Relaxed structures from a DFT study of a W vacancy near the interface of amorphous Al2O3 on monolayer WSe2

They can include metastable forms and reference structures, such as a clean host or a free molecule. Learned potentials proposed many of the starting structures, and made any amorphous part.

A periodic cell (Al64H8O100Se32W15, charge -4), relaxed in r2SCAN+rVV10:
219
Lattice="13.1978 0 0 0 11.4296 0 0 0 19.3007" pbc="T T T"
Se 3.595 6.599 1.329
Se 8.837 9.64 1.517
Se 0.448 6.735 1.63
Se 12.048 9.604 1.618
Se 3.774 0.935 1.669
Se 0.497 0.995 1.672
Se 7.094 1.007 1.672
Se 10.395 1.038 1.72
Se 2.191 3.801 1.714
Se 8.685 3.83 1.722
Se 12.029 3.885 1.707
Se 7.016 6.694 1.676
Se 10.365 6.735 1.706
Se 5.407 9.458 1.679
Se 2.122 9.568 1.706
Se 5.419 3.945 2.063
W 4.959 7.341 3.155
W 7.3 8.703 3.22
W 2.096 0.034 3.33
W 5.446 0.016 3.306
W 12.075 0.04 3.326
W 0.482 2.89 3.35
W 8.728 5.726 3.333
W 2.087 5.765 3.288
W 12.045 5.796 3.344
W 0.438 8.617 3.301
W 10.394 8.686 3.291
W 8.727 11.424 3.316
W 3.764 2.729 3.426
W 10.38 2.96 3.376
W 7.15 2.806 3.461
Se 5.345 9.367 4.743
Se 6.913 6.696 4.774
Se 2.131 9.533 4.935
Se 3.778 0.818 5.028
Se 7.087 0.861 5.04
Se 0.493 1.002 5.002
Se 10.405 0.98 4.961
Se 2.132 3.852 4.99
Se 12.058 3.894 5.019
Se 3.678 6.576 5.046
Se 0.483 6.742 4.979
Se 10.36 6.763 4.968
Se 8.781 9.552 4.987
Se 12.039 9.575 4.987
Se 8.745 3.886 5.066
Se 5.408 3.721 5.192
H 1.74 10.354 6.924
H 7.43 8.906 6.98
H 1.797 7.59 7.103
Al 10.61 0.377 7.377
H 9.579 6.333 7.481
Al 5.29 3.214 7.588
O 7.06 9.498 7.653
O 9.863 10.204 7.733
O 12.319 0.543 7.757
O 1.405 2.199 7.918
O 9.577 5.478 7.922
O 1.582 10.508 7.891
O 9.152 1.044 8.008
O 6.994 6.02 8.04
O 6.971 3.324 8.12
O 1.636 7.557 8.063
O 12.242 6.084 8.232
O 4.314 1.855 8.262
O 11.804 3.32 8.34
O 4.506 7.466 8.306
Al 8.175 10.873 8.291
O 6.793 0.599 8.43
O 4.442 4.57 8.402
O 12.309 8.949 8.353
Al 12.982 2.122 8.471
Al 8.032 4.782 8.64
Al 5.622 8.88 8.583
Al 11.123 4.858 8.672
Al 5.464 6.018 8.699
Al 13.114 7.42 8.699
O 4.47 10.234 8.696
Al 13.096 10.563 8.701
Al 8.032 2.097 8.842
Al 5.157 0.436 9.001
Al 2.653 1.887 9.002
Al 10.729 9.455 9.074
O 9.251 3.467 9.175
Al 2.977 7.227 9.196
Al 2.592 10.19 9.367
O 9.82 8.199 9.814
O 11.587 10.828 9.834
O 6.558 8.232 9.924
O 2.828 0.401 9.994
O 2.571 5.705 9.978
O 8.374 10.472 10.038
Al 3.811 4.317 10.133
O 0.894 10.031 10.106
O 13.19 1.646 10.233
O 3.078 8.631 10.275
O 2.538 3.027 10.393
O 10.691 5.355 10.489
O 5.222 5.993 10.493
O 0.337 7.343 10.45
O 7.844 1.797 10.581
O 7.776 4.851 10.603
O 5.163 0.703 10.731
O 5.286 3.42 10.677
Al 9.355 4.05 10.829
Al 8.301 8.828 10.882
Al 11.979 0.606 11.141
Al 1.143 5.86 11.124
O 0.109 4.375 11.24
Al 10.601 7.18 11.205
Al 8.587 0.251 11.376
Al 0.053 9.126 11.381
Al 6.241 1.914 11.454
Al 0.97 2.691 11.482
Al 6.194 4.744 11.507
Al 5.869 7.599 11.455
O 10.257 0.866 11.639
Al 3.586 0.617 11.667
O 11.537 8.693 11.701
O 8.949 7.348 11.823
O 10.396 3.406 12.094
Al 11.716 4.644 12.104
Al 3.091 8.694 12.058
O 6.871 8.927 12.156
O 12.638 10.722 12.308
O 9.121 9.991 12.406
O 7.125 0.483 12.472
O 1.866 0.971 12.521
O 3.682 10.375 12.454
O 12.531 1.754 12.637
O 1.979 6.162 12.575
O 6.527 6.277 12.629
O 11.537 6.363 12.603
O 4.446 7.705 12.565
O 1.392 8.84 12.566
O 6.677 3.306 12.662
O 4.28 1.873 12.848
Al 10.885 9.919 13.011
O 1.804 3.406 13.052
O 4.508 4.769 13.05
Al 10.594 1.834 13.213
Al 8.181 6.693 13.204
Al 0.321 0.454 13.49
O 8.855 5.184 13.606
Al 7.683 9.583 13.553
Al 2.685 5.074 13.746
O 8.747 2.177 13.825
O 12.207 4.221 13.778
Al 5.042 6.425 13.774
Al 2.735 1.941 13.907
Al 5.206 3.201 13.899
Al 7.976 3.762 13.927
O 10.791 0.002 14.031
Al 7.492 0.974 14.09
Al 11.795 6.982 14.233
Al 3.965 10.414 14.205
Al 0.487 3.525 14.348
O 10.976 8.612 14.342
Al 1.201 8.932 14.298
O 8.049 8.015 14.372
O 0.51 10.511 14.727
O 0.926 1.83 14.843
O 3.596 6.215 14.846
O 5.508 9.973 14.803
O 7.951 10.859 14.754
O 3.287 0.47 14.919
O 6.133 1.738 14.918
O 6.529 4.212 14.902
O 0.203 7.599 14.901
O 2.891 9.102 14.857
O 11.016 2.257 14.952
O 3.667 3.212 14.956
O 1.429 4.858 15.032
Al 11.215 4.009 15.309
O 5.926 6.921 15.38
O 11.15 5.891 15.484
Al 10.644 0.59 15.716
O 9.515 4.086 16.068
Al 7.617 7.598 16.085
Al 10.591 8.874 16.094
O 12.812 3.585 16.216
Al 4.486 6.455 16.32
O 12.243 0.482 16.54
O 9.01 1.147 16.471
Al 5.742 10.091 16.53
O 9.931 10.402 16.478
Al 8.242 10.86 16.527
Al 6.648 4.643 16.586
O 9.461 7.64 16.57
Al 0.21 10.542 16.552
Al 3.204 0.538 16.698
Al 6.103 1.717 16.692
Al 0.266 1.837 16.665
Al 3.653 3.487 16.719
Al 0.914 4.77 16.708
Al 9.687 5.858 16.685
Al 0.208 7.759 16.738
Al 3.061 8.981 16.682
O 7.223 9.181 16.829
O 7.787 5.931 16.853
O 12.175 9.028 16.862
O 4.872 4.809 16.997
O 1.361 9.128 16.982
O 6.623 0.114 17.111
O 1.49 0.49 17.098
Al 9.002 2.753 17.126
O 4.035 10.427 17.077
O 4.36 1.878 17.163
O 7.177 3.047 17.279
O 2.043 3.565 17.331
O 3.957 7.704 17.317
O 0.556 6.264 17.44
O 10.443 5.389 18.187
O 12.766 2.185 18.383
H 11.752 2.367 18.39
O 10.243 2.791 18.355
H 10.402 3.758 18.525
H 10.595 6.034 18.885
H 13.18 2.815 18.988

A periodic cell (Al64H8O100Se32W15, charge -4), relaxed in r2SCAN+rVV10:
219
Lattice="13.1978 0 0 0 11.4296 0 0 0 19.3007" pbc="T T T"
Se 4.09 6.416 1.479
Se 4.062 0.807 1.624
Se 7.422 0.91 1.579
Se 2.407 3.657 1.592
Se 5.747 3.657 1.591
Se 7.394 6.593 1.568
Se 5.785 9.482 1.575
Se 9.068 9.489 1.582
Se 12.319 9.51 1.629
Se 0.776 0.871 1.674
Se 10.7 0.934 1.697
Se 9.031 3.778 1.671
Se 12.318 3.827 1.701
Se 0.838 6.672 1.701
Se 10.713 6.654 1.712
Se 2.499 9.407 1.882
W 2.504 5.537 3.245
W 5.748 5.583 3.204
W 7.408 8.509 3.2
W 5.793 11.381 3.24
W 4.073 2.732 3.264
W 0.758 2.789 3.323
W 7.399 2.766 3.3
W 10.676 2.865 3.347
W 9.015 5.683 3.308
W 10.685 8.579 3.31
W 9.005 11.368 3.281
W 12.342 11.365 3.346
W 12.363 5.701 3.356
W 0.717 8.621 3.353
W 2.391 11.394 3.353
Se 4.099 6.651 4.701
Se 5.697 9.433 4.827
Se 4.129 0.844 4.941
Se 10.645 0.902 4.948
Se 5.715 3.726 4.924
Se 0.905 6.638 4.926
Se 7.319 6.638 4.898
Se 8.968 9.446 4.91
Se 0.766 0.933 5.01
Se 7.372 0.878 4.964
Se 2.453 3.696 4.96
Se 8.994 3.788 4.99
Se 12.347 3.797 5.012
Se 10.67 6.657 4.979
Se 12.271 9.497 5.044
Se 2.357 9.537 5.07
H 6.701 9.65 6.696
H 1.682 10.365 6.946
H 1.409 7.432 7.031
Al 10.535 0.427 7.373
H 9.456 6.343 7.453
O 6.871 9.591 7.702
O 9.743 10.267 7.744
O 12.242 0.586 7.792
O 9.437 5.519 7.949
O 1.464 10.544 7.909
O 1.328 2.287 8
O 1.347 7.6 7.999
O 9.109 1.11 8.058
O 6.97 3.377 8.239
O 6.827 6.034 8.152
O 4.229 7.534 8.152
O 11.687 3.332 8.345
O 12.05 6.089 8.309
Al 8.063 10.912 8.332
O 4.248 1.938 8.42
O 12.157 9.012 8.363
O 6.732 0.69 8.513
Al 12.894 2.169 8.498
Al 5.355 8.953 8.469
Al 5.295 3.338 8.645
O 4.299 4.761 8.555
Al 10.945 4.831 8.725
Al 7.932 4.873 8.729
Al 12.887 7.457 8.724
O 4.277 10.34 8.675
Al 12.989 10.596 8.704
Al 8.056 2.162 8.935
Al 5.342 6.302 8.862
Al 5.083 0.462 9.023
Al 2.571 2.012 9.093
Al 2.73 7.336 9.059
Al 10.607 9.545 9.088
O 9.227 3.578 9.308
Al 2.457 10.297 9.388
O 6.018 8.054 9.803
O 2.31 5.874 9.939
O 9.809 8.27 9.92
O 11.491 10.88 9.879
O 2.701 0.499 10.06
O 0.771 10.112 10.136
O 8.338 10.49 10.085
Al 3.588 4.618 10.244
O 2.903 8.679 10.227
O 13.098 1.733 10.283
O 2.453 3.189 10.47
O 5.282 3.403 10.508
O 0.09 7.43 10.493
O 10.597 5.43 10.588
O 4.953 5.943 10.638
O 7.801 1.803 10.661
O 7.654 4.922 10.679
O 5.098 0.67 10.77
Al 9.26 4.183 10.963
Al 0.956 5.974 11.144
Al 8.484 8.948 11.097
Al 11.918 0.655 11.178
O 13.194 4.448 11.284
Al 10.624 7.225 11.28
Al 8.554 0.278 11.437
Al 13.136 9.22 11.424
Al 6.195 1.841 11.524
Al 0.855 2.796 11.509
Al 5.737 7.651 11.471
Al 6.056 4.747 11.56
Al 3.5 0.627 11.695
O 10.21 0.913 11.705
O 11.452 8.773 11.841
O 8.981 7.405 11.933
Al 2.975 8.704 12.009
O 6.847 8.947 12.033
O 10.326 3.453 12.162
Al 11.633 4.69 12.179
O 12.585 10.8 12.348
O 3.604 10.369 12.434
O 7.063 0.453 12.549
O 1.919 6.171 12.544
O 9.046 10.062 12.478
O 1.826 0.965 12.59
O 6.426 6.337 12.634
O 4.347 7.771 12.604
O 1.298 8.857 12.579
O 12.495 1.823 12.704
O 6.571 3.299 12.657
O 11.544 6.414 12.671
O 4.232 1.898 12.838
O 4.452 4.755 13.001
O 1.718 3.428 13.081
Al 10.799 9.963 13.119
Al 8.079 6.745 13.216
Al 10.543 1.884 13.263
Al 0.277 0.488 13.53
O 8.744 5.211 13.551
Al 7.344 9.656 13.612
Al 2.568 5.073 13.74
O 8.678 2.219 13.828
O 12.132 4.252 13.839
Al 4.947 6.445 13.776
Al 2.674 1.945 13.927
Al 5.136 3.2 13.917
Al 7.896 3.791 13.948
O 10.736 0.045 14.101
Al 7.474 1 14.159
Al 3.913 10.385 14.174
Al 11.732 7.034 14.304
Al 1.144 8.949 14.318
Al 0.399 3.516 14.389
O 7.861 8.069 14.363
O 10.898 8.651 14.43
O 5.542 9.966 14.655
O 3.515 6.177 14.823
O 0.465 10.528 14.754
O 7.906 10.872 14.799
O 3.288 0.456 14.908
O 0.909 1.846 14.892
O 6.081 1.763 14.936
O 6.44 4.245 14.899
O 0.15 7.627 14.947
O 2.85 9.095 14.864
O 10.936 2.296 15.001
O 3.602 3.209 14.96
O 1.346 4.865 15.057
Al 11.145 4.04 15.365
O 5.795 6.952 15.403
O 11.069 5.924 15.527
Al 10.615 0.638 15.783
O 9.401 4.128 16.041
Al 7.516 7.619 16.085
Al 10.52 8.908 16.176
O 12.731 3.593 16.259
Al 4.365 6.424 16.326
Al 5.725 10.12 16.446
O 8.928 1.182 16.456
O 12.233 0.53 16.568
Al 6.555 4.657 16.596
O 9.357 7.671 16.566
O 9.893 10.451 16.575
Al 0.168 10.569 16.58
Al 8.201 10.892 16.566
Al 3.183 0.509 16.686
Al 6.045 1.742 16.715
Al 0.308 1.877 16.738
Al 3.56 3.456 16.727
Al 0.827 4.771 16.734
Al 9.584 5.89 16.698
Al 2.996 8.958 16.694
O 7.683 5.958 16.841
Al 0.155 7.779 16.789
O 7.153 9.2 16.821
O 12.118 9.043 16.917
O 4.771 4.782 16.991
O 1.307 9.151 17.005
O 4.032 10.383 16.988
O 6.559 0.132 17.091
O 1.486 0.469 17.113
Al 8.939 2.786 17.118
O 4.298 1.866 17.166
O 7.112 3.075 17.285
O 1.917 3.468 17.286
O 3.768 7.619 17.34
O 0.488 6.266 17.465
O 10.307 5.385 18.193
O 10.246 2.771 18.273
O 12.78 2.144 18.439
H 11.773 2.312 18.413
H 10.399 3.728 18.487
H 10.504 5.996 18.912
H 13.156 2.743 19.103

A periodic cell (Al64H8O100Se32W15, charge -3, net moment 1 μB), relaxed in r2SCAN+rVV10:
219
Lattice="13.1978 0 0 0 11.4296 0 0 0 19.3007" pbc="T T T"
Se 5.72 9.462 1.392
Se 7.28 0.836 1.544
Se 8.953 9.404 1.532
Se 3.865 0.709 1.604
Se 0.613 0.757 1.645
Se 2.232 3.604 1.62
Se 5.552 3.553 1.581
Se 8.854 3.685 1.634
Se 3.893 6.437 1.645
Se 7.131 6.495 1.598
Se 12.205 9.367 1.648
Se 10.548 0.828 1.666
Se 12.139 3.704 1.695
Se 0.608 6.513 1.663
Se 10.505 6.544 1.701
Se 2.37 9.273 1.837
W 7.246 8.505 3.144
W 5.462 5.431 3.249
W 5.643 11.28 3.177
W 8.855 11.262 3.249
W 3.904 2.628 3.265
W 0.594 2.665 3.31
W 7.23 2.681 3.278
W 10.488 2.754 3.324
W 2.223 5.49 3.305
W 8.811 5.574 3.29
W 12.158 5.581 3.349
W 10.511 8.466 3.295
W 2.201 11.233 3.321
W 12.194 11.26 3.324
W 0.593 8.386 3.357
Se 5.449 9.294 4.632
Se 7.087 6.58 4.839
Se 3.951 0.7 4.899
Se 7.209 0.77 4.924
Se 10.492 0.798 4.923
Se 5.543 3.568 4.949
Se 3.889 6.385 4.93
Se 8.811 9.36 4.902
Se 0.613 0.802 4.992
Se 2.267 3.581 4.958
Se 8.812 3.692 4.976
Se 12.159 3.663 4.993
Se 0.624 6.471 4.999
Se 10.457 6.551 4.961
Se 12.141 9.366 4.997
Se 2.238 9.343 5.054
H 1.671 10.432 6.925
H 1.458 8.108 7.08
Al 10.53 0.477 7.388
H 9.536 6.266 7.376
H 7.466 8.686 7.436
O 12.247 0.619 7.749
O 9.732 10.314 7.717
O 6.98 9.462 7.756
O 1.471 10.589 7.881
O 1.345 2.29 7.954
O 9.464 5.503 7.957
O 1.348 7.712 7.969
O 9.127 1.177 8.104
O 6.866 6.122 8.133
O 4.241 7.53 8.093
O 11.676 3.337 8.345
O 7.08 3.41 8.294
O 12.159 9.05 8.323
Al 8.065 10.947 8.349
O 6.663 0.547 8.4
O 4.281 1.95 8.389
O 12.051 6.089 8.351
Al 5.352 8.953 8.431
Al 12.913 2.198 8.474
O 4.384 4.739 8.515
O 4.262 10.323 8.612
Al 5.381 3.308 8.659
Al 12.883 7.485 8.692
Al 12.995 10.632 8.68
Al 10.941 4.826 8.814
Al 7.952 4.971 8.794
Al 5.357 6.314 8.852
Al 5.062 0.443 8.99
Al 2.597 2.026 9.047
Al 8.275 2.335 9.045
Al 2.741 7.371 8.995
Al 10.615 9.595 9.065
Al 2.471 10.305 9.362
O 9.314 3.722 9.506
O 2.289 5.889 9.813
O 5.956 8.046 9.793
O 11.514 10.926 9.845
O 9.863 8.299 9.903
O 2.74 0.51 10.018
O 0.791 10.138 10.099
O 8.426 10.516 10.083
Al 3.575 4.648 10.151
O 2.919 8.684 10.202
O 13.143 1.756 10.251
O 2.479 3.212 10.415
O 5.335 3.371 10.498
O 0.099 7.466 10.468
O 7.805 1.765 10.628
O 10.65 5.527 10.65
O 4.911 5.924 10.62
O 5.128 0.64 10.739
O 7.611 5.036 10.654
Al 0.994 6.01 11.083
Al 8.572 8.983 11.097
Al 11.966 0.69 11.154
Al 9.244 4.431 11.202
O 0.056 4.48 11.251
Al 10.731 7.286 11.28
Al 8.602 0.304 11.436
Al 13.185 9.258 11.408
Al 6.201 1.834 11.499
Al 0.898 2.822 11.48
Al 5.767 7.69 11.467
Al 6.025 4.752 11.552
Al 3.541 0.624 11.663
O 10.264 0.938 11.694
O 11.502 8.838 11.833
O 9.086 7.457 11.939
Al 3.005 8.696 11.983
O 6.924 8.95 12.001
O 10.444 3.483 12.149
Al 11.722 4.736 12.17
O 12.653 10.847 12.32
O 2.024 6.196 12.446
O 3.637 10.369 12.404
O 7.103 0.452 12.542
O 9.1 10.093 12.488
O 1.894 0.985 12.565
O 6.619 3.296 12.628
O 6.448 6.374 12.607
O 4.394 7.806 12.604
O 1.335 8.872 12.565
O 12.579 1.868 12.68
O 11.659 6.471 12.674
O 4.307 1.902 12.801
O 1.797 3.456 13.041
O 4.528 4.772 12.996
O 8.754 5.12 13.131
Al 8.112 6.751 13.131
Al 10.858 10.011 13.117
Al 10.617 1.937 13.231
Al 0.344 0.522 13.504
Al 7.417 9.667 13.585
Al 2.637 5.107 13.681
O 8.751 2.222 13.776
O 12.224 4.299 13.825
Al 5.004 6.48 13.767
Al 2.752 1.962 13.894
Al 5.21 3.212 13.889
Al 7.961 3.78 13.886
O 10.818 0.089 14.091
Al 7.544 1.009 14.139
Al 3.976 10.392 14.138
Al 11.814 7.095 14.298
O 7.925 8.039 14.329
Al 1.206 8.991 14.305
Al 0.485 3.545 14.353
O 10.972 8.705 14.43
O 5.609 9.978 14.623
O 0.53 10.569 14.738
O 6.553 4.313 14.844
O 3.567 6.207 14.792
O 7.971 10.877 14.782
O 3.366 0.47 14.878
O 6.166 1.812 14.916
O 0.99 1.881 14.868
O 3.684 3.216 14.932
O 0.224 7.67 14.95
O 2.91 9.118 14.852
O 11.003 2.342 14.981
O 1.427 4.901 15.013
Al 11.232 4.081 15.331
O 5.846 6.981 15.4
O 11.11 5.964 15.48
Al 10.689 0.687 15.766
O 9.425 4.188 15.911
Al 7.576 7.655 16.064
O 12.809 3.638 16.236
Al 10.592 8.962 16.175
Al 4.407 6.45 16.304
O 8.974 1.224 16.389
Al 5.795 10.155 16.411
Al 6.623 4.705 16.548
Al 8.27 10.928 16.543
O 12.308 0.581 16.558
O 9.425 7.721 16.553
O 9.965 10.506 16.581
Al 0.241 10.617 16.566
Al 3.26 0.532 16.655
Al 6.117 1.778 16.694
Al 0.393 1.923 16.707
Al 3.632 3.477 16.691
Al 0.908 4.818 16.691
Al 9.647 5.941 16.654
Al 3.062 8.985 16.679
O 7.757 5.999 16.814
Al 0.232 7.829 16.789
O 7.219 9.232 16.797
O 12.189 9.088 16.917
Al 8.997 2.839 17.023
O 4.841 4.807 16.954
O 1.378 9.202 17.004
O 4.106 10.404 16.968
O 6.628 0.166 17.066
O 1.565 0.513 17.092
O 4.371 1.891 17.146
O 7.177 3.125 17.244
O 1.993 3.513 17.256
O 3.796 7.625 17.333
O 0.557 6.303 17.441
O 10.384 5.397 18.128
O 10.3 2.816 18.181
O 12.876 2.205 18.418
H 11.875 2.367 18.38
H 10.456 3.768 18.411
H 10.549 5.996 18.865
H 0.056 2.839 19.046

A periodic cell (Al64H8O100Se32W15, charge -3, net moment 1 μB), relaxed in r2SCAN+rVV10:
219
Lattice="13.1978 0 0 0 11.4296 0 0 0 19.3007" pbc="T T T"
Se 5.785 9.528 1.411
Se 7.339 6.571 1.544
Se 3.996 0.813 1.621
Se 7.373 0.93 1.554
Se 2.356 3.675 1.602
Se 5.681 3.681 1.6
Se 4.034 6.496 1.571
Se 9.014 9.493 1.569
Se 12.261 9.515 1.628
Se 0.705 0.883 1.672
Se 10.643 0.94 1.685
Se 8.984 3.778 1.659
Se 12.264 3.83 1.702
Se 0.794 6.667 1.72
Se 10.662 6.656 1.704
Se 2.438 9.426 1.849
W 7.315 8.5 3.148
W 5.703 5.611 3.221
W 5.757 11.348 3.197
W 4.015 2.74 3.269
W 0.704 2.797 3.326
W 7.342 2.777 3.289
W 10.62 2.862 3.345
W 2.47 5.54 3.281
W 8.962 5.686 3.298
W 10.623 8.575 3.306
W 2.313 11.388 3.34
W 8.942 11.379 3.263
W 12.274 11.373 3.345
W 12.299 5.699 3.361
W 0.656 8.629 3.357
Se 5.514 9.37 4.64
Se 4.078 0.819 4.918
Se 7.304 0.874 4.944
Se 5.666 3.728 4.925
Se 0.838 6.638 4.931
Se 4.031 6.566 4.856
Se 7.271 6.656 4.893
Se 8.874 9.444 4.879
Se 0.704 0.933 5.007
Se 10.576 0.904 4.951
Se 2.397 3.678 4.979
Se 8.936 3.791 4.982
Se 12.286 3.796 5.017
Se 10.607 6.662 4.978
Se 12.202 9.502 5.04
Se 2.29 9.532 5.065
H 1.653 10.376 6.942
H 1.355 7.437 7.031
Al 10.517 0.47 7.415
H 9.506 6.256 7.406
H 7.429 8.688 7.408
O 9.712 10.303 7.732
O 12.237 0.588 7.769
O 6.949 9.45 7.769
O 1.441 10.547 7.9
O 1.319 2.29 7.98
O 9.43 5.481 7.97
O 1.301 7.606 7.997
O 9.103 1.159 8.123
O 6.829 6.096 8.146
O 4.201 7.504 8.121
O 11.633 3.292 8.347
O 7.044 3.389 8.314
O 6.64 0.538 8.422
O 4.25 1.929 8.412
O 12.016 6.045 8.371
Al 5.321 8.929 8.449
O 12.125 9.008 8.355
Al 8.04 10.93 8.361
Al 12.887 2.172 8.495
O 4.347 4.72 8.539
O 4.238 10.302 8.636
Al 5.346 3.291 8.676
Al 12.84 7.441 8.735
Al 12.97 10.591 8.694
Al 10.901 4.784 8.827
Al 7.919 4.95 8.809
Al 5.324 6.292 8.872
Al 5.037 0.422 9.009
Al 2.704 7.329 9.032
Al 2.567 2.003 9.072
Al 8.236 2.308 9.061
Al 10.582 9.571 9.084
Al 2.438 10.278 9.377
O 9.281 3.698 9.518
O 5.931 8.028 9.809
O 2.282 5.851 9.879
O 9.823 8.277 9.92
O 11.483 10.902 9.859
O 2.704 0.483 10.036
O 0.757 10.108 10.122
O 8.39 10.496 10.099
Al 3.566 4.606 10.195
O 2.876 8.657 10.219
O 13.11 1.735 10.273
O 2.453 3.176 10.451
O 5.287 3.364 10.52
O 0.069 7.434 10.501
O 4.896 5.91 10.642
O 7.769 1.75 10.65
O 7.58 5.012 10.672
O 10.615 5.5 10.668
O 5.091 0.626 10.758
Al 0.967 5.98 11.123
Al 8.529 8.96 11.111
Al 11.931 0.665 11.17
Al 9.212 4.405 11.218
O 0.024 4.452 11.278
Al 10.688 7.26 11.301
Al 13.148 9.233 11.431
Al 8.566 0.282 11.454
Al 6.167 1.811 11.525
Al 0.867 2.791 11.508
Al 5.73 7.661 11.481
Al 6.001 4.736 11.575
Al 3.502 0.606 11.681
O 10.228 0.914 11.71
O 11.463 8.812 11.851
O 9.042 7.433 11.955
Al 2.967 8.677 12.003
O 6.882 8.927 12.02
O 10.408 3.458 12.168
Al 11.686 4.711 12.193
O 12.613 10.822 12.341
O 3.597 10.351 12.423
O 1.969 6.184 12.501
O 9.06 10.069 12.504
O 7.065 0.431 12.56
O 1.851 0.97 12.582
O 6.58 3.276 12.647
O 6.412 6.35 12.633
O 4.354 7.783 12.62
O 1.297 8.854 12.587
O 12.537 1.842 12.702
O 11.612 6.445 12.699
O 4.267 1.881 12.823
O 4.486 4.752 13.014
O 1.758 3.436 13.071
Al 10.819 9.986 13.134
Al 10.581 1.911 13.249
O 8.718 5.096 13.154
Al 8.076 6.728 13.153
Al 0.303 0.498 13.526
Al 7.379 9.643 13.602
Al 2.595 5.086 13.716
O 8.711 2.199 13.796
O 12.185 4.276 13.85
Al 4.963 6.461 13.788
Al 2.711 1.942 13.916
Al 5.169 3.193 13.909
Al 7.923 3.758 13.909
O 10.775 0.065 14.108
Al 7.505 0.986 14.16
Al 3.934 10.372 14.158
Al 11.773 7.069 14.322
O 7.888 8.017 14.35
Al 1.166 8.965 14.326
Al 0.446 3.524 14.383
O 10.932 8.68 14.45
O 5.566 9.957 14.644
O 3.531 6.184 14.819
O 0.489 10.544 14.759
O 7.93 10.852 14.801
O 3.321 0.45 14.898
O 6.125 1.79 14.934
O 0.946 1.857 14.892
O 6.513 4.292 14.863
O 2.869 9.096 14.873
O 10.961 2.318 15.003
O 3.643 3.196 14.955
O 1.388 4.876 15.048
O 0.183 7.644 14.974
Al 11.19 4.057 15.354
O 5.806 6.963 15.422
O 11.071 5.94 15.509
Al 10.644 0.66 15.783
O 9.382 4.166 15.933
Al 7.535 7.633 16.084
Al 10.549 8.938 16.194
O 12.766 3.613 16.262
Al 4.37 6.43 16.329
O 8.931 1.199 16.407
Al 5.751 10.132 16.432
O 12.262 0.552 16.575
Al 6.581 4.682 16.568
O 9.383 7.698 16.575
O 9.922 10.481 16.598
Al 0.197 10.59 16.586
Al 8.226 10.902 16.563
Al 3.214 0.511 16.675
Al 6.073 1.754 16.712
Al 0.341 1.895 16.731
Al 3.589 3.457 16.715
Al 0.864 4.793 16.724
Al 9.604 5.919 16.68
Al 3.019 8.964 16.7
O 7.714 5.976 16.834
Al 0.188 7.803 16.812
O 7.177 9.21 16.816
O 12.146 9.063 16.939
Al 8.951 2.814 17.038
O 4.801 4.785 16.975
O 1.336 9.177 17.027
O 4.062 10.384 16.989
O 6.584 0.143 17.084
O 1.518 0.49 17.116
O 4.327 1.869 17.166
O 7.134 3.101 17.262
O 1.952 3.492 17.289
O 3.757 7.606 17.354
O 0.504 6.278 17.471
O 10.254 2.796 18.198
O 10.323 5.378 18.165
O 12.805 2.174 18.438
H 11.801 2.333 18.384
H 10.405 3.748 18.433
H 10.533 5.989 18.88
H 13.161 2.829 19.057
